DFT results

| formula | case | theory | remark | core-level Ga 2p3/2 binding energy (from the vacuum level of the adsorbate-free surface, calibrated to one measured line) [eV] |
|---|---|---|---|---|
| non-crystalline InGaZnO$_{4}$ carrying 6.9 OH per nm² of surface | surface Ga atom (bonded to 3 O, and to O of the adsorbate; 1.3 Å below the adsorbate-free surface's top heavy atom) beside intact adsorbed O3, coverage 0.86 per nm² | r2SCAN ΔSCF on r2SCAN+rVV10 geometries | its lab check passed, but had no case like this; one small patch, and a learned potential made the glass; the surface is metastable, as it has a lower form; its calibration, in a metal, may not carry over; a bond of the surface opens | 1122.18 |